Computed values

Lu4Sr3O9 (No. 146) by r2SCAN -> density 7.43 g/cm3, E_compound − E_competing phases 69 meV per atom, atomisation energy per atom 6.46 eV atom⁻¹
Al2ZnTi (No. 123) by r2SCAN+rVV10 -> density 4.65 g/cm3, atomisation energy per atom 3.95 eV atom⁻¹, D(EF) 0.299 per eV per atom
Bi2Y2O (No. 12) by r2SCAN+rVV10 -> density 7.95 g/cm3, E_compound − E_competing phases 94 meV per atom, atomisation energy per atom 5.17 eV atom⁻¹, D(EF) 0.20 per eV per atom
hexagonal BaF2 by r2SCAN -> density 5.78 g/cm3, E_compound − E_competing phases 95 meV per atom, atomisation energy per atom 5.33 eV atom⁻¹ [measured: BaF2 (Fm-3m): density 4.83 g/cm³ (293 K), cohesive energy 5.31 eV per atom (heats of formation)]
CoCu2O3 (No. 59) by r2SCAN -> density 6.44 g/cm3, E_compound − E_competing phases 151 meV per atom, atomisation energy per atom 4.35 eV atom⁻¹
W2YNaO8 (No. 12) by r2SCAN -> density 6.62 g/cm3, E_compound − E_competing phases -37 meV per atom, atomisation energy per atom 6.38 eV atom⁻¹
ZnGeBiAs (R3m) by r2SCAN+rVV10 -> density 6.62 g/cm3, E_compound − E_competing phases 82 meV per atom, atomisation energy per atom 2.87 eV atom⁻¹, D(EF) 0.06 per eV per atom
CuNdOTe (No. 129) by HSE06 -> density 7.31 g/cm3, E_compound − E_competing phases -8 meV per atom
Ti5ZnN6 (No. 12) by r2SCAN -> density 5.64 g/cm3, E_compound − E_competing phases 56 meV per atom, atomisation energy per atom 6.08 eV atom⁻¹, D(EF) 0.36 per eV per atom
W17O47 (P2/m) by r2SCAN+U -> density 7.42 g/cm3, E_compound − E_competing phases -10 meV per atom, D(EF) 0.06 per eV per atom
ordered Cd0.8Zn0.2S (No. 160) by r2SCAN+rVV10 -> density 4.70 g/cm3, E_compound − E_competing phases 23 meV per atom, atomisation energy per atom 3.03 eV atom⁻¹
AgCuMg2 (No. 123) by r2SCAN -> density 5.50 g/cm3, E_compound − E_competing phases 30 meV per atom, atomisation energy per atom 2.68 eV atom⁻¹, D(EF) 0.27 per eV per atom
Eu5Al9 (R-3m) by r2SCAN -> density 5.14 g/cm3, E_compound − E_competing phases 16 meV per atom, atomisation energy per atom 3.50 eV atom⁻¹, D(EF) 0.73 per eV per atom
CaNH (No. 107) by r2SCAN -> density 2.61 g/cm3, E_compound − E_competing phases 43 meV per atom, atomisation energy per atom 3.95 eV atom⁻¹
Ga2Mo2C (No. 164) by r2SCAN -> density 8.00 g/cm3, atomisation energy per atom 4.90 eV atom⁻¹, D(EF) 0.74 per eV per atom
Ca2Ir2Zn (Immm) by PBEsol -> density 8.80 g/cm3, E_compound − E_competing phases 48 meV per atom, D(EF) 0.76 per eV per atom